DFT results

Within r²SCAN+rVV10, a substitutional Pd impurity at the Zn site (Pd_{Zn}) in ZnTe (remark: the spin is unsure) is found to have an unpaired-spin count for q = -1 of 1, an unpaired-spin count for q = -2 of 0.0 and an on-site magnetic moment of Pd in the -1 charge state, integrated over the PAW sphere of 0.42 μ_B. A substitutional Ru impurity at the Zr site (Ru_{Zr}) in TiZrPb2O6 in R3m, No. 160 was studied in DFT-r2SCAN (remark: the spin is unsure), where its unpaired-spin count for q = -2 equals 0.0, its unpaired-spin count for q = -4 equals 0.0, its on-site magnetic moment of Ru in the +3 charge state, integrated over the PAW sphere equals 0.77 μ_B, its on-site magnetic moment of Ru in the +2 charge state, integrated over the PAW sphere equals 1.39 μ_B, its on-site magnetic moment of Ru in the +1 charge state, integrated over the PAW sphere equals 1.98 μ_B and its on-site magnetic moment of Ru in the 0 charge state, integrated over the PAW sphere equals 1.46 μ_B.